Calculated properties

| Crystal | Space group | Case | Method | ΔEf [eV] |
|---|---|---|---|---|
| PdTeSe | P3m1 | V_Pd⁰ defect, relative to the pure elements, supercell of 27 atoms | DFT (PBE) | 1.3 |
| AlBSb2 | R3m | B_Al⁰ defect, relative to the pure elements, supercell of 28 atoms | PET-OMAD-S (machine-learned potential) | 0.8 |